Simulation summary

[PBEsol] TiSSe in P3m1, sheet, 2 layers: electronic DOS in a window of about ±0.2 eV centered on the Fermi energy = 0.253 states/eV per atom
[r2SCAN] HfSe(112̄0) slab in P6̄m2, 7.0 Å thick layer: nearest-neighbor distance averaged over all atoms = 2.634 Å, separation of the film's two opposite outermost atomic planes = 5.810 Å, minimum atomic pair distance r_min = 2.597 Å
[PBE+D3(BJ)] VSnS3Se in P21/m, sheet, 2 layers: electronic DOS in a window of about ±0.2 eV centered on the Fermi energy = 0.483 states/eV per atom, near-EF spin polarization = 53.83 %, highest spin moment of any atom = 0.797 Bohr magnetons
[AM05] ordered Sn₀.₂₅Si₀.₇₅O₂ in Cmmm, neutral oxygen vacancy defect (next to 1 O, 2 Si and 1 Sn), 24-atom cell, μi = μi(pure element) (remark: doubtful: it includes the strain energy of another functional's geometry): energy of formation = 3.50 eV
[SevenNet-l3i5 (machine-learned potential)] CuBaTeF in P4/nmm: mean atomic volume = 23.5 Å3/atom
[PBEsol] In₇Te₁₀ in R32, neutral indium vacancy defect (site 3 of 3), periodic cell with 34 atoms: avg. 1NN radial relaxation around the defect (+ outward, − inward) = -0.052 Å, largest displacement magnitude among host-lattice atoms = 1.342 Å
[PET-OMat-S (machine-learned potential)] Al₂PtTa(010) slab in Pmc2₁, 17.0 Å thick layer: surface energy per unit area = 2.11 J/m2
[r2SCAN+rVV10] TaSiC₂ in P3m1: electronic DOS in a window of about ±0.4 eV centered on the Fermi energy = 0.260 states/eV per atom
[rev-vdW-DF2] GeSb₂SeTe₃ in R3m, free-standing 2D crystal, layer number N = 1: formation enthalpy = -0.08 eV per atom
[PBEsol] SnGeO4 in Cmmm: a-axis length = 6.451 Å, b lattice parameter = 6.562 Å, lattice parameter c = 3.060 Å, ρ = 6.547 g cm⁻³, nearest-neighbor distance averaged over all atoms = 1.929 Å, minimum atomic pair distance r_min = 1.883 Å
[r2SCAN] pyrite-type PdSe₂, copper incorporated on the palladium sublattice, 1 of 8 replaced: a-axis length = 6.225 Å, mean dopant-site bond length (CN = 6) = 2.611 Å, relative variation of the volume per atom = -0.555 %
[PBEsol] K5Ba2Sb3 in I4/mmm, (100) surface, 8.7 Å film: vacuum work function = 2.54 eV
[PBEsol] MoWTaP₃ in Cm, carbon incorporated on the phosphorus sublattice (next to 1 Mo, 3 Ta and 2 W), 11.1% C substitution: a-axis length = 8.439 Å, b lattice parameter = 3.208 Å, lattice parameter c = 6.428 Å, mean dopant-site bond length (CN = 6) = 2.337 Å, relative variation of the volume per atom = -2.992 %
[PBE] CoP₃ skutterudite (remark: doubtful): electronic DOS in a window of about ±0.4 eV centered on the Fermi energy = 0.048 states/eV per atom
[PBE] SnAlY₂Si₂(010) slab in C2/m, 4.2 Å thick layer (remark: doubtful: it includes the strain energy of another functional's geometry): surface energy per unit area = 0.93 J/m2
[r2SCAN] ordered Hf₀.₆Zr₀.₄N in C2/m: a-axis length = 5.565 Å, b lattice parameter = 3.213 Å, lattice parameter c = 13.30 Å
[HSE06] ordered AlP₀.₂₅As₀.₅Sb₀.₂₅(010) slab in Cm, 10.2 Å thick layer: computed band-gap energy = 1.28 eV
[PBEsol+D3(BJ)] In₆AsSb₅ in P3m1: computed HOMO-LUMO gap = 0.000 eV
[PBEsol] Al₃Ni in Cmmm, neutral aluminum vacancy defect (next to 10 Al and 2 Ni), periodic cell with 32 atoms: avg. 1NN radial relaxation around the defect (+ outward, − inward) = -0.049 Å, largest displacement magnitude among host-lattice atoms = 0.197 Å
[PBEsol] ordered Hf₀.₂₅Zr₀.₇₅N in Pm3̄m, neutral zirconium vacancy defect, periodic cell with 32 atoms: avg. 1NN radial relaxation around the defect (+ outward, − inward) = 0.049 Å, largest displacement magnitude among host-lattice atoms = 0.056 Å
[PBE] ordered Ge₀.₅Si₀.₅O₂ in C2, phosphorus incorporated on the oxygen sublattice (site 2 of 5), 1 of 24 replaced: net spin magnetic moment per cell = 1.001 Bohr magnetons, highest spin moment of any atom = 0.384 Bohr magnetons
[PBEsol] Ni₂Pd₃VSi₂Ge in Pm: electronic DOS in a window of about ±0.4 eV centered on the Fermi energy = 0.671 states/eV per atom, near-EF spin polarization = -1.48 %, highest spin moment of any atom = 0.997 Bohr magnetons
[revPBE] WSeTe, free-standing 2D crystal (remark: doubtful): CBM depth below vacuum = 3.74 eV
[PBE] ordered W₀.₅Mo₀.₅STe in P6̄m2, neutral sulfur on the tungsten site, 24-atom cell, μi = μi(pure element) (remark: doubtful: it includes the strain energy of another functional's geometry): energy of formation = 4.71 eV
[PBE] Y₂Sc₃N₅(110) slab in I4/mmm, 4.7 Å thick layer: CBM depth below vacuum = 2.51 eV
[PBEsol] AlCuNi₆ in P4/mmm, zinc incorporated on the copper sublattice, 1 of 4 replaced: a-axis length = 3.506 Å, lattice parameter c = 7.027 Å, mean dopant-site bond length (CN = 12) = 2.487 Å, relative variation of the volume per atom = 0.412 %
[PBEsol] Ni₃CoSi₈ in R3̄m: electronic DOS in a window of about ±0.4 eV centered on the Fermi energy = 0.225 states/eV per atom
[PBE] α-SnS(010) slab, 6.0 Å thick layer: surface energy per unit area = 0.39 J/m2
[PBEsol] CuFe₃ in Pm3̄m: mean atomic volume = 10.9 Å3/atom
[PBE] AuLiS in Fddd, neutral gold vacancy defect, periodic cell with 24 atoms (remark: doubtful): net spin magnetic moment per cell = 0.493 Bohr magnetons, highest spin moment of any atom = 0.076 Bohr magnetons
[PBE0] ordered In₀.₆Ga₀.₄As(100) slab in Imm2, 8.4 Å thick layer: computed minimum direct band gap = 2.255 eV
[LDA] Pt₃Sc₂Si₂, thin film exposing the (010) face, approximately 13 Å thick, with Hf on the outermost Sc sites: computed band-gap energy = 0.00 eV